When the gas-phase dissociation Zn(CH2tBu)Cl⁻ → Zn(CH2tBu) + Cl⁻ is calculated with ωB97M-V//ωB97X-D3(BJ) (remark: not checked against measurements), the dissociation energy at 0 K is 1.36 eV. When a Hf atom (in Cl2Hf; bonded to 2 Cl, and to 4 O of the surface) of the adsorbed product of the step O-H* + O-HfCl3* → (O)2HfCl2* + HCl (earlier: HfCl4 binds at O-H and loses Cl as HCl) on hydroxylated alpha-phase Al₂O₃ (0001) with 15.3 × 10¹⁴ bridging OH groups per cm² (adsorbate coverage of 0.73 per nm²) is calculated with r2SCAN+rVV10 (remark: the product may have lower forms), the shortest bond length Hf-Cl is 2.41 Å, the longest bond length Hf-Cl is 2.52 Å, the shortest bond length Hf-O (to the surface) is 1.90 Å, the longest bond length Hf-O (to the surface) is 2.59 Å and the height above the adsorbate-free surface's top heavy atom is 1.1 Å. When an O atom (neighbours Ga at 1.77 Å (which has 3 O), Ga at 1.89 Å (5 O); 2.58 Å from the defect) at an O vacancy holding one H (charge 0; as H on metal; the missing O was bonded to 3 Ga; nearest metals Ga at 1.7 Å, Ga at 1.8 Å, Ga at 2.4 Å, Ga at 3.4 Å and Ga at 3.7 Å) in amorphous Ga-Zn-O with Ga:Zn = 5:1 is calculated with LAK on r2SCAN geometries (remark: not checked against measurements; a learned potential made the glass; this form is never the stable one in HSE06), the isotropic ¹⁷O hyperfine coupling is -29.3 MHz, the principal ¹⁷O hyperfine value (smallest in size) is -6.7 MHz, the principal ¹⁷O hyperfine value (middle in size) is -7.9 MHz and the principal ¹⁷O hyperfine value (largest in size) is -73.1 MHz. When C_Ga substitutional defect at a 30° Shockley partial with As core in gallium arsenide (space group F4̄3m) (Burgers vector 1/6⟨112⟩, line along ⟨110⟩, glide plane (111), core structure: glide set, with its core atoms paired along the line, one defect per 16.0 Å of line) is calculated with DFT (r2SCAN) (remark: this method missed its lab check in Si), the binding energy to the dislocation (positive if they attract, Fermi level at mid-gap, charge 0 at the core and +1 in the bulk) is 0.55 eV, the binding energy to the dislocation (positive if they attract, charge +1) is 0.38 eV, the binding energy to the dislocation (positive if they attract, charge 0) is 0.92 eV and the binding energy to the dislocation (positive if they attract, charge -1) is 1.37 eV. We ran DFT (r2SCAN) on interstitial H in amorphous In-Ga oxide (In:Ga = 1:2) (mean over sites) (remark: a learned potential made the glass; not checked against measurements; some of its traps are shallow in r2SCAN, and may ionise in a larger cell) and found that its energy as a hydroxyl beside two trapped electrons less that as a hydride (charge -1) is -0.26 eV. When CH₃CH(CH₃)NCHCHNC(CH)CH₃ on Al/Ni-terminated NiAl(110) is calculated with rev-vdW-DF2, the shortest bond from adsorbate C to surface Ni is 2.00 Å, the shortest bond from adsorbate C to surface Al is 2.25 Å, the shortest bond from adsorbate N to surface Al is 1.89 Å, the shortest bond from adsorbate N to surface Ni is 2.10 Å, the longest C-C bond length within the adsorbate is 1.53 Å and the longest C-N bond length within the adsorbate is 1.50 Å. When CH₃F adsorbed on the bare (111) facet of Rh (not dissociated, surface concentration 1.01E14 cm-2) is calculated with rev-vdW-DF2 (remark: the same calculation in r2SCAN+rVV10 missed its lab check), the adsorption energy (negative if bound) is -0.25 eV. When the reaction Al* + 3 F* + CO(g) → AlF3(CO)(g) at the added Al atom (originally bonded to 5 F) on α-AlF3(01-12) with one added AlF3 unit (1.92 nm² cell) is calculated with ωB97M-V//r2SCAN+rVV10 (remark: not checked against measurements), the overall reaction energy per atom removed is 2.70 eV. We ran DFT (r2SCAN) on (O₂)_i in amorphous In–Ga–Zn–O (In:Ga:Zn = 1:3:6) (mean over sites beside voids) (remark: a learned potential made the glass; not checked against measurements, and a related check on crystals missed) and found that its transition level below conduction band (0/-2) is 0.50 eV, its transition level below conduction band (0/-1) is 0.50 eV and its transition level below conduction band (-1/-2) is 0.49 eV. We ran B2GP-PLYP-D3(BJ)//ωB97X-D3(BJ) on the gas-phase dissociative electron attachment e⁻ + Hf(iPr)Cl3 → Hf(iPr)Cl2 + Cl⁻ (remark: not checked against measurements) and found that its thermochemical threshold energy at 0 K is 2.03 eV. When an O atom (bonded to 3 In and 1 Ga; 2.88 Å from the defect) at interstitial H (charge -1; as H on metal; nearest metals In at 1.8 Å, In at 2.0 Å, In at 2.9 Å, In at 3.0 Å and Ga at 3.0 Å) in amorphous In-Ga-Zn-O (In:Ga:Zn = 4:1:1) is calculated with DFT (r2SCAN) (remark: not checked against measurements; a learned potential made the glass; usually not the lowest form at this charge; without the cell's charged background, about 0.2 eV higher per unit of positive charge; with the core hole its sign may differ), the initial-state O 1s binding-energy shift (relative to its element's mean in the defect-free film) is 0.10 eV and the initial-state O 1s binding-energy shift (relative to the same atom without the defect) is 0.07 eV. We ran ωB97M(2)//PBE0-D3(BJ) on the gas-phase reaction Zr(OH)3 → Zr(OH)2 + OH (remark: not checked against measurements; a ground state's spin is unsure) and found that its bond dissociation enthalpy at 298 K is 559.0 kJ/mol.